Simulation summary

SnMoNi₆ [P2₁/m], 2 + 2 superlattice by GGA-PBEsol => average volume per atom 11.9 A^3/atom
SnS2, sheet, two layers, parallel, S over Sn by HSE06+D3(BJ) => theoretical lowest direct band-gap energy E_dir 2.439 eV
ordered Mo₀.₅W₀.₅B₄ [Pmmn], 2 + 2 superlattice by GGA-PBEsol => average distance between Mo and its 12 nearest neighbours 2.272 Å
SrO₂ [Cmcm] by PBE+D3 => conduction-band effective mass 1.09 m_0
Cs₂Cd₂Br₃Cl₃ [R3̄m], 1 + 1 superlattice by r²SCAN => directionally averaged hole effective mass (harmonic mean) 0.716 m_0
HfTiPdZn [P4/mmm], 2 + 2 superlattice by MACE-MPA-0 (machine-learned potential) => compression modulus 111 GPa
GaTe, atomically thin sheet, two layers, parallel, Te over Ga by PET-OMat-S+D3(BJ) (machine-learned potential) => interlayer binding energy Eb of the two sheets 0.295 J/m²
Ti₂Mo₂CN [Imm2] by r²SCAN => ΔEf -0.70 eV atom⁻¹
NbS2, sheet, two layers, turned 180°, S over S by GGA-PBE => electronic DOS in a window of about ±0.2 eV centered on the Fermi energy 0.836 states/eV per atom
PdPtGeSi [Pmn21], 2 + 2 superlattice by GGA-PBE => ΔEf -0.53 eV atom⁻¹
TiPdCdZn [Pmm2] by GGA-PBE (remark: doubtful: it includes the strain energy of another functional's geometry) => ΔEf -0.19 eV atom⁻¹
VW [Pm3̄m], 1 + 1 superlattice by GGA-PBE => crystallographic density Dx 13.31 g/cc, average nearest-neighbor distance 2.670 Å, lattice constant a 3.083 Å, average distance between V and its 8 nearest neighbours 2.670 Å, average distance between W and its 8 nearest neighbours 2.670 Å